α-quartz SiO2 (P3221, No. 154), Vac_Si-Hf_Si complex; r2SCAN (remark: Hf_Si–v_Si can rearrange into a lower defect); binding energy E_b ((Hf_Si–Vac_Si)^{×} formed from Hf_Si^{×} + Vac_Si^{×}, positive if bound): 2.44 eV
zircon-type HfSiO4, H_i-Vac_Si complex; HSE06 (remark: the host may rearrange around v_Si–H_i(0); v_Si(0) can rearrange into a lower defect; v_Si can rearrange into a lower defect); binding energy E_b (neutral pair from neutral constituents, positive if bound): 6.57 eV
monoclinic ZrO2 (P21/c, No. 14), Mg_Zr-C_O complex; PBE0 (remark: the host may rearrange around C_O(+4)); binding energy E_b ((C_O–Mg_Zr)^{••} formed from C_O^{••••} + Mg_Zr′′, positive if bound): 3.27 eV
2H-WSe2, Vac_Se-Cl_Se complex; HSE06; binding energy E_b (Fermi energy at the valence band edge, positive if bound): 0.14 eV; binding energy E_b (Fermi energy at mid-gap, positive if bound): 0.25 eV; binding energy E_b (Fermi energy at the conduction band edge, positive if bound): 0.72 eV; binding energy E_b (neutral pair from neutral constituents, positive if bound): 0.77 eV
ZrHfO4 (Pc, No. 7), Mg_Hf-Al_Zr complex, an ordered alloy; PBE0 (remark: Al_Zr–Mg_Hf can rearrange into a lower defect); binding energy E_b ((Al_Zr–Mg_Hf)′′′ formed from Al_Zr′ + Mg_Hf′′, positive if bound): -0.08 eV
alpha-Al2O3 (R-3c), C on Al's site next to interstitial H; r2SCAN (remark: C_Al–H_i(-4) can rearrange into a lower defect; some electrons of C_Al–H_i(-4) may be the host's own; C_Al–H_i(-4) may not be converged; the host may rearrange around C_Al(-3)); binding energy E_b ((C_Al–H_i)′′′′ formed from C_Al′′′ + H_i′, positive if bound): 1.83 eV
rhombohedral AlLaO3, N_O-F_O complex; r2SCAN (remark: the host may rearrange around F_O–N_O(+3); the host may rearrange around N_O(+2)); binding energy E_b ((F_O–N_O)^{•••} formed from F_O^{•} + N_O^{••}, positive if bound): -0.17 eV
ferroelectric orthorhombic HfO2, Vac_O-Si_Hf complex; PBE0; binding energy E_b ((Si_Hf–Vac_O)′′′′ formed from Si_Hf′′ + Vac_O′′, positive if bound): 1.34 eV
bixbyite In2O3, Zn_In-Ti_In complex; PBE0; binding energy E_b ((Ti_In–Zn_In)^{•} formed from Ti_In^{•} + Zn_In^{×}, positive if bound): 0.28 eV; binding energy E_b ((Ti_In–Zn_In)^{×} formed from Ti_In^{•} + Zn_In′, positive if bound): 0.50 eV
diamond cubic Si (Fd-3m), Al on Si's site next to interstitial H; HSE06; binding energy E_b (Fermi energy at the valence band edge, positive if bound): 1.04 eV; binding energy E_b (Fermi energy at mid-gap, positive if bound): 1.04 eV; binding energy E_b (Fermi energy at the conduction band edge, positive if bound): 0.34 eV; binding energy E_b (neutral pair from neutral constituents, positive if bound): 1.98 eV
AlN, Vac_Al-Be_Al complex; PBE0 (remark: Be_Al–v_Al(-4) may not be converged; Be_Al–v_Al can rearrange into a lower defect; v_Al can rearrange into a lower defect); binding energy E_b ((Be_Al–Vac_Al)′′′′ formed from Be_Al′ + Vac_Al′′′, positive if bound): -1.45 eV
ZrSiO4 (I41/amd), Al on Si's site next to Y on Zr's site; HSE06; binding energy E_b (Fermi energy at mid-gap, positive if bound): -0.43 eV; binding energy E_b (Fermi level at the host's own trapped electron's level, positive if bound): -0.43 eV; binding energy E_b (neutral pair from neutral constituents, positive if bound): 0.24 eV
4H-SiC (P63mc, No. 186), O_i-Cl_C complex; r2SCAN; binding energy E_b ((Cl_C–O_i)^{•••} formed from Cl_C^{•••} + O_i^{×}, positive if bound): 0.33 eV; binding energy E_b ((Cl_C–O_i)^{•} formed from Cl_C^{•} + O_i^{×}, positive if bound): 3.12 eV; binding energy E_b ((Cl_C–O_i)^{×} formed from Cl_C^{×} + O_i^{×}, positive if bound): 3.01 eV; binding energy E_b ((Cl_C–O_i)′ formed from Cl_C^{•} + O_i′′, positive if bound): 2.38 eV
cubic Sc2O3 (Ia-3), N on O's site next to N on O's site; HSE06; binding energy E_b (Fermi energy at mid-gap, positive if bound): 0.70 eV; binding energy E_b (Fermi energy at the conduction band edge, positive if bound): -0.26 eV; binding energy E_b (neutral pair from neutral constituents, positive if bound): 1.59 eV
wurtzite BeO (P63mc, No. 186), Vac_O-Vac_O complex; HSE06; binding energy E_b ((Vac_O–Vac_O)^{••} formed from Vac_O^{•} + Vac_O^{•}, positive if bound): 0.15 eV; binding energy E_b ((Vac_O–Vac_O)^{•} formed from Vac_O^{×} + Vac_O^{•}, positive if bound): 0.23 eV; binding energy E_b ((Vac_O–Vac_O)^{×} formed from Vac_O^{×} + Vac_O^{×}, positive if bound): 0.16 eV; binding energy E_b ((Vac_O–Vac_O)′ formed from Vac_O′ + Vac_O^{×}, positive if bound): 0.92 eV; binding energy E_b ((Vac_O–Vac_O)′′ formed from Vac_O′′ + Vac_O^{×}, positive if bound): 1.22 eV
β-Si3N4 (P63/m), vacancy of Si next to interstitial O; PBE0 (remark: v_Si–O_i(-4) may not be converged; v_Si–O_i can rearrange into a lower defect; v_Si can rearrange into a lower defect; the host may rearrange around O_i(-2)); binding energy E_b ((Vac_Si–O_i)′′′′ formed from Vac_Si′′ + O_i′′, positive if bound): 0.04 eV
zinc-blende SiGe (F-43m), B on Si's site next to interstitial F, an ordered alloy; HSE06 (remark: B_Si–F_i can rearrange into a lower defect; B_Si(-1) can rearrange into a lower defect; F_i can rearrange into a lower defect); binding energy E_b (Fermi energy at the conduction band edge, positive if bound): -0.52 eV
monoclinic Ga2O3, Mg_Ga-Ca_Ga complex; HSE06 (remark: the host may rearrange around Ca_Ga–Mg_Ga(+1)); binding energy E_b ((Ca_Ga–Mg_Ga)^{•} formed from Ca_Ga^{•} + Mg_Ga^{×}, positive if bound): 0.40 eV
ZnO, Si_Zn-Cu_Zn complex; r2SCAN; binding energy E_b ((Cu_Zn–Si_Zn)^{••} formed from Cu_Zn^{×} + Si_Zn^{••}, positive if bound): 0.29 eV
GaN, Fe_Ga-Be_Ga complex; r2SCAN; binding energy E_b ((Be_Ga–Fe_Ga)^{×} formed from Be_Ga^{×} + Fe_Ga^{×}, positive if bound): 0.58 eV; binding energy E_b ((Be_Ga–Fe_Ga)′ formed from Be_Ga′ + Fe_Ga^{×}, positive if bound): 0.01 eV; binding energy E_b ((Be_Ga–Fe_Ga)′′ formed from Be_Ga′ + Fe_Ga′, positive if bound): -0.40 eV
ZnGaInO4 (P2/m, No. 10), Vac_In-Sn_In complex, an ordered alloy; HSE06 (remark: the host may rearrange around Sn_In–v_In(+1); the host may rearrange around v_In(0)); binding energy E_b ((Sn_In–Vac_In)^{•} formed from Sn_In^{•} + Vac_In^{×}, positive if bound): 0.24 eV
cubic diamond (C), P_C-O_C complex; HSE06; binding energy E_b ((O_C–P_C)^{••} formed from O_C^{•} + P_C^{•}, positive if bound): -0.32 eV; binding energy E_b ((O_C–P_C)^{•} formed from O_C^{×} + P_C^{•}, positive if bound): 1.12 eV; binding energy E_b ((O_C–P_C)^{×} formed from O_C′ + P_C^{•}, positive if bound): 3.09 eV; binding energy E_b ((O_C–P_C)′ formed from O_C′ + P_C^{×}, positive if bound): 5.28 eV
α-quartz GeO2, Vac_Ge-F_O complex; HSE06 (remark: a lower state of F_O–v_Ge(+2) may be missing; F_O–v_Ge can rearrange into a lower defect; v_Ge can rearrange into a lower defect); binding energy E_b (Fermi level at the host's own trapped hole's level, positive if bound): 4.22 eV
GaP, S_P-Mg_Ga complex; HSE06; binding energy E_b (Fermi energy at the valence band edge, positive if bound): 0.83 eV; binding energy E_b (Fermi energy at mid-gap, positive if bound): 0.83 eV; binding energy E_b (Fermi energy at the conduction band edge, positive if bound): 0.83 eV; binding energy E_b (neutral pair from neutral constituents, positive if bound): 3.07 eV